{"formula": "GeSi5 (001) surface", "sg": "P2/c", "case": "16.4 Å film, hydrogen-capped", "xc": "DFT (LDA)", "remark": "doubtful: the cell's symmetry or starting geometry may have kept it from a lower structure", "calculated smallest valence-to-conduction band gap at the same k-point [eV]": 0.685}
{"formula": "Sc6Mg2C", "sg": "Fm-3m", "case": "neutral scandium monovacancy, 36-atom cell", "xc": "DFT (r2SCAN)", "density of states N(E) averaged over approximately EF ± 0.4 eV [states/eV per atom]": 0.996}